According to AM05, Nb4WMo (P-3m1) has a N(E) within ~0.2 eV of E_F of 0.967 states/eV per atom.
According to rev-vdW-DF2, monoclinic TaNbTiSi6 (P2) has a N(E) within ~0.2 eV of E_F of 0.251 states/eV per atom.